Simulation summary

diamond cubic Si (Fd-3m), interstitial As, charge +1; HSE06 hybrid DFT (remark: from a small supercell, whose images affect the defect strongly); distance from As to Si (the 5th nearest Si): 2.96 Å; stretching force constant between As and Si (the 5th nearest Si): 1.1 eV/Å²; distance from As to Si (the 6th to 7th nearest Si): 3.09 Å; stretching force constant between As and Si (the 6th to 7th nearest Si): 1.0 eV/Å²